orthorhombic La$_{2}$PdGa$_{3}$ in Fmmm, #69
functional: r2SCAN+rVV10
calculated bandgap energy: 0.00 eV

monoclinic Zn$_{3}$Ta$_{2}$O$_{8}$ in C2/c, #15
functional: HSE06, on the structure from r2SCAN, of the electrons alone, at long wavelengths
HSE06 birefringence: 0.066
refractive index n (HSE06): 1.965